Calculated properties

Ca2NiPdSn4 (Amm2)
functional: r2SCAN
N(E_F): 0.33 per eV per atom

Bi3InSe6 (R3m, no. 160)
functional: r2SCAN+rVV10
second-order elastic constant C11: 75.9 GPa
second-order elastic constant C12: 38.0 GPa
second-order elastic constant C13: 19.1 GPa
second-order elastic constant C33: 36.1 GPa
second-order elastic constant C44: 12.6 GPa
second-order elastic constant C14: 1.2 GPa

MgNiRuGa (Pmmm, no. 47)
functional: r2SCAN
bulk modulus B_0: 159 GPa

Fr2CaI2Cl2 (I4/mmm)
functional: r2SCAN+rVV10
hole effective mass in the ab plane: 1.5 m_e
hole effective mass along [001]: 6.7 m_e

Aurivillius-phase barium bismuth niobate
functional: r2SCAN shifted to the HSE06 gap
n(0): 2.34
optical dielectric constant: 5.46
n(589 nm): 2.42
birefringence in the long-wavelength limit: 0.046
Δn(589 nm): 0.051
Abbe number: 22

Mg2GaSi (Amm2, no. 38)
functional: r2SCAN
avg. Im ε_inter for λ from 800 to 2500 nm: 6.9

Cu2CoB2O6 (P21/c, no. 14)
functional: r2SCAN+U
second-order elastic constant C46: 30.1 GPa

TlPbYBr6 (P-31c, no. 163)
functional: r2SCAN+rVV10
occupation n_6s per Tl atom: 2.0
centroid of the occupied Tl 6s PDOS (E_VBM = 0): -3.42 eV
occupation n_6p per Tl atom: 0.8
occupation n_6s per Pb atom: 2.0
centroid of the occupied Pb 6s PDOS (E_VBM = 0): -6.48 eV
occupation n_6p per Pb atom: 1.3